First-principles data

hybrid DFT (HSE06) run on O vacancy close to the GaAs(110)/HfO2 interface, 5.4 Å from the upper (110) face of GaAs, interface 1, into amorphous HfO2, 3 Hf bonded (remark: one site in one model; a metastable level; the glass itself may hold the carrier; not converged with the cell's size; a lower structure may be missing; this method missed its lab check) finished: Et − Ev (+2/+1), GaAs = 1.13 eV, trap level (+2/+1) below EC of GaAs = 0.12 eV, trap energy ET − EV for the +2/+1 transition, with respect to the a-HfO2 valence band = 4.54 eV, (+2/+1) charge transition level below the CBM of amorphous HfO2 = 1.02 eV
hybrid DFT (HSE06) run on an As dangling bond (backed by two Ga) with O in place of the As near the interface of Al2O3 on As-terminated GaAs(001), 0.7 Å into the GaAs from interface 1, the upper As-terminated (001) face of GaAs against Al2O3 (remark: one site in one model; one charge is only metastable; the carrier is trapped on other atoms nearby; this method missed its lab check) finished: Et − Ev (+1/0), GaAs = -0.08 eV